inverse spinel Zn2SnO4 (Imma) by hybrid DFT (HSE06) → theoretical energy band gap 2.9 eV
YSc2N3 (P-3m1) by r2SCANh → theoretical energy band gap 0.9 eV
V6Mo5Ir (Immm), (100) surface by DFT (r2SCAN) → surface energy per unit area 3.0 J m-2
Al2GeS (I-42d), gap: HSE06, wavelength: 589, thickness: 500 by r2SCAN with independent particles and HSE06's gap → polarization anisotropy of the absorption onset 0.20 eV, optical absorption coefficient α at 589 nm 0.00 per μm, photovoltaic efficiency limit for an absorber thickness of 500 nm 11.2 %, independent-particle electronic dielectric constant 8.68